Simulation summary

crystal; case; method; remark; result
oxygen vacancy in amorphous In–Zn–O (In:Zn = 1:2); realization no. 6 of the 156-atom cell; HSE06 (relaxed in HSE06) + transition-state theory with r2SCAN prefactors; "a learned potential made the glass; not checked against measurements"; common logarithm of the pre-exponential diffusion constant D₀ in cm² s⁻¹, charge state +2, 100 to 400 °C -0.8
H interstitial in 5:1:3 (In:Ga:Zn) amorphous In-Ga-Zn oxide; realization no. 6 of the 168-atom cell; HISS + transition-state theory with r2SCAN prefactors; "a learned potential made the glass; the activation energy is too high, to judge by measurements"; common logarithm of the pre-exponential diffusion constant D₀ in cm² s⁻¹, charge state +1, 100 to 400 °C 0.3
an O vacancy in amorphous In-Zn oxide (In:Zn = 5:1); 174-atom sample no. 7; HSE06 (relaxed in HSE06) + transition-state theory with r2SCAN prefactors; "a learned potential made the glass; not checked against measurements; corrected for the glass's own relaxation"; common logarithm of the pre-exponential diffusion constant D₀ in cm² s⁻¹, charge state +2, 100 to 400 °C -1.4
O vacancy in amorphous In–Ga–Zn–O with a cation ratio In:Ga:Zn of 2:1:2; realization no. 6 of the 161-atom cell; HISS + transition-state theory with r2SCAN prefactors; "a learned potential made the glass; not checked against measurements; corrected for the glass's own relaxation"; common logarithm of the pre-exponential diffusion constant D₀ in cm² s⁻¹, charge state +2, 100 to 400 °C -2.1
H interstitial in amorphous In-Ga-O (In:Ga = 1:5); realization no. 3 of the 180-atom cell; HSE06 + transition-state theory with r2SCAN prefactors; "a learned potential made the glass; the activation energy is too high, to judge by measurements"; common logarithm of the pre-exponential diffusion constant D₀ in cm² s⁻¹, charge state +1, 100 to 400 °C -0.8
H interstitial in 4:2:3 (In:Ga:Zn) amorphous In-Ga-Zn oxide; realization no. 3 of the 168-atom cell; HSE06 + transition-state theory with r2SCAN prefactors; "a learned potential made the glass; the activation energy is too high, to judge by measurements; corrected for the glass's own relaxation"; common logarithm of the pre-exponential diffusion constant D₀ in cm² s⁻¹, charge state +1, 100 to 400 °C -0.9
an O vacancy in amorphous Ga-Zn oxide (Ga:Zn = 1:2); 156-atom sample no. 7; DD-PBE0 + transition-state theory with r2SCAN prefactors; "a learned potential made the glass; not checked against measurements; corrected for the glass's own relaxation"; common logarithm of the pre-exponential diffusion constant D₀ in cm² s⁻¹, charge state +2, 100 to 400 °C -0.4
interstitial H in amorphous Ga-Zn oxide (Ga:Zn = 5:1); 174-atom sample no. 4; HSE06 (relaxed in HSE06) + transition-state theory with r2SCAN prefactors; "a learned potential made the glass; the activation energy is too high, to judge by measurements"; common logarithm of the pre-exponential diffusion constant D₀ in cm² s⁻¹, charge state +1, 100 to 400 °C -1.0
O vacancy in amorphous In–Ga–Zn–O with a cation ratio In:Ga:Zn of 2:1:1; realization no. 1 of the 171-atom cell; HISS + transition-state theory with r2SCAN prefactors; "a learned potential made the glass; not checked against measurements; corrected for the glass's own relaxation"; common logarithm of the pre-exponential diffusion constant D₀ in cm² s⁻¹, charge state +2, 100 to 400 °C -0.3
interstitial hydrogen in low-density amorphous InGaZnO₄ (4.75 g/cm³); realization no. 3 of the 168-atom cell; HSE06 (relaxed in HSE06) + transition-state theory with r2SCAN prefactors; "a learned potential made the glass; the activation energy is too high, to judge by measurements"; common logarithm of the pre-exponential diffusion constant D₀ in cm² s⁻¹, charge state +1, 100 to 400 °C -1.8